DFT results

adsorbed (CH3)2NNH2 splitting into adsorbed N(CH3)2 and NH2 on Mo(110) predosed with 1.7 PhEt per nm², 1.75 nm² cell, PhEt: ethylbenzene by r2SCAN+rVV10//rev-vdW-DF2 (remark: the same calculation in rev-vdW-DF2 missed its lab check on clean surfaces' barriers; the search may have missed a lower arrangement of the layer) => forward barrier E_a,fwd, referenced to the adsorbed reactant 0.51 eV
reaction Rh(MeCp)* → Rh(cyclo[C(CH2)CHCHCHCH])* + H* on Rh(211) precovered with 5.6 O per nm², simulation cell of 1.07 nm² in the surface plane by rev-vdW-DF2 (remark: this method missed its lab check on clean surfaces' barriers; the search may have missed a lower arrangement of the layer) => forward barrier E_a,fwd, referenced to the adsorbed reactant 0.83 eV, reverse activation energy relative to the separately adsorbed products 0.97 eV
the reaction Ir(C2H4)2(acac)* → Ir(CH3C(O)CC(CH3)O)(C2H4)2* + H* on Ir(211) precovered with 2.2 Si per nm², 1.82 nm² cell, acac: acetylacetonate by rev-vdW-DF2 (remark: this method missed its lab check on clean surfaces' barriers; an adsorbed state may be short-lived) => forward barrier E_a,fwd, referenced to the adsorbed reactant 0.61 eV
the reaction Si2Cl6* → SiCl2SiCl3* + Cl* on Si-terminated CoSi2(111) precovered with 5.4 CH2CHCH2 per nm², 1.12 nm² cell by rev-vdW-DF2 (remark: this method missed its lab check on clean surfaces' barriers; the surface itself rearranges; the barrier may be too high, as the path starts above the reactants' lowest state; the layer rearranges into a higher form than its reference, and a lower one may exist; the barrier may be too low, as DFT didn't follow the whole path) => forward barrier E_a,fwd, referenced to the adsorbed reactant 1.35 eV
reaction Ru(EtCp)2* → Ru(EtCp)* + (EtCp)* on Ru(10-15) by rev-vdW-DF2 (remark: this method missed its lab check; an adsorbate's ring lies on the surface, and has nearly left its metal) => forward barrier E_a,fwd, referenced to the adsorbed reactant 0.05 eV
dissociation of surface-bound SiI2OCH(CH2N(CH3)2)(CH3) into surface-bound 1-dimethylamino-2-propoxide (dmap) and SiI2 on Ni/Si-terminated NiSi(010) (axes b < a < c), dmap: 1-dimethylamino-2-propoxide by RPBE//rev-vdW-DF2 (remark: the surface itself rearranges; may include a sideways shift of the top layer, which this method favours) => forward barrier E_a,fwd, referenced to the adsorbed reactant 0.41 eV